First-principles data

crystal & symmetry & case & theory & remark & result \\
\hline
sulphotsumoite (Bi3Te2S) & - & Ni dopant on a Bi site (next to 3 S), site fraction 1/18 & OFR2 & doubtful: it includes the strain energy of another functional's geometry & substitutional energy 1.52 eV \\
TaIrSi & Pnma & V substituting for Ta, 1 in 8 & r²SCAN & - & DOS near EF (about ±0.4 eV) 0.324 states/eV per atom \\
rhombohedral Ni2Se3(10-11) & No. 167 & 5.0 Å thick & LDA & doubtful: it includes the strain energy of another functional's geometry & γ_surf 0.72 J/m2 \\
GdCu & Pm-3m & (110) surface, 9.7 Å film & r²SCAN & - & γ_surf 1.02 J/m2 \\
Hf5TaRu6 & Immm & (001) surface, 6.8 Å film & GGA-PBEsol & - & DOS near EF (about ±0.2 eV) 0.659 states/eV per atom \\
tetragonal Ti3FeIr2 & No. 123 & - & HLE17 & - & DOS near EF (about ±0.2 eV) 0.991 states/eV per atom \\
CaPbSn2O6 & Amm2 & - & MACE-MPA-0 (machine-learned potential) & - & arithmetic mean of the Voigt and Reuss shear moduli 31.82 GPa; isotropic Young's modulus in the Voigt–Reuss–Hill (VRH) scheme 83.66 GPa; polycrystalline Poisson's ratio ν (Hill average) 0.315 \\
FeCo2PdNi4 & P-4m2 & neutral Fe-on-Ni antisite (next to 4 Co, 4 Ni and 4 Pd), 32-atom cell, from the pure elements & BEEF-vdW & doubtful: it includes the strain energy of another functional's geometry & defect formation enthalpy ΔHf -0.23 eV \\
orthorhombic BaLu2NiO5 & No. 71 & - & GGA-PBEsol & - & magnetization M 0.13 μB per atom \\
tetragonal Ru2Al3 & No. 139 & In dopant on a Ru site, site fraction 1/10 & r²SCAN & - & length of lattice vector a 3.104 Å; lattice parameter c 14.46 Å; ⟨dNN⟩ (dopant site, 14-fold coordination) 2.882 Å; atomic volume change ΔΩ/Ω0 3.027 % \\
hexagonal Mg2PtAl & No. 194 & - & optPBE-vdW & - & DOS near EF (about ±0.2 eV) 0.289 states/eV per atom \\
hexagonal Au2Sb & No. 194 & Ga dopant on a Sb site, site fraction 1/8 & r²SCAN & - & substitutional energy -0.34 eV \\